{"compound": "ScInGaAlN4", "space_group": "P1", "system": "P1 order with 56% unlike pairs", "method": "DFT-PBE", "heat of formation [eV/atom]": -0.80}
{"compound": "SnZn3O4", "space_group": "P3m1", "method": "DFT-PBEsol", "heat of formation [eV/atom]": -1.32}